Calculated properties

When La₃PdNi₂ (P4/mmm) is calculated with PBEsol+DMFT, the largest lasting magnetic moment of any d shell in the paramagnetic regime is 0.079 μ_B, the largest instantaneous d-shell magnetic moment is 1.022 μ_B and the effective mass enhancement is 1.153.

We ran PBEsol+DMFT on V₃Pt₅ (P4/mmm) and found that its largest lasting magnetic moment of any d shell in the paramagnetic regime is 0.365 μ_B, its largest instantaneous d-shell magnetic moment is 1.934 μ_B and its effective mass enhancement is 1.295.

We ran PBEsol+DMFT on Sc₄MoIr₃ (I4/mmm) and found that its largest lasting magnetic moment of any d shell in the paramagnetic regime is 0.717 μ_B, its largest instantaneous d-shell magnetic moment is 1.854 μ_B and its effective mass enhancement is 1.280.

We ran PBEsol+DMFT on FeIr₃Ni₂ (Cmmm) and found that its largest lasting magnetic moment of any d shell in the paramagnetic regime is 1.992 μ_B and its largest instantaneous d-shell magnetic moment is 2.449 μ_B.

We ran PBEsol+DMFT on Fe₃Mn₂Pt₄Ni₃ (P2/m) (remark: not the ground state) and found that its largest lasting magnetic moment of any d shell in the paramagnetic regime is 3.457 μ_B and its largest instantaneous d-shell magnetic moment is 3.646 μ_B.

We ran PBEsol+DMFT on CaIrCoSi2 (C2) and found that its largest lasting magnetic moment of any d shell in the paramagnetic regime is 0.121 μ_B, its largest instantaneous d-shell magnetic moment is 1.357 μ_B and its effective mass enhancement is 1.162.

When MnPd₄Pt (C2/m) is calculated with PBEsol+DMFT, the largest lasting magnetic moment of any d shell in the paramagnetic regime is 4.080 μ_B and the largest instantaneous d-shell magnetic moment is 4.159 μ_B.

We ran PBEsol+DMFT on Ti₂Fe₂RhPdAl₂ (P-4m2) and found that its largest lasting magnetic moment of any d shell in the paramagnetic regime is 0.406 μ_B, its largest instantaneous d-shell magnetic moment is 1.716 μ_B and its effective mass enhancement is 1.503.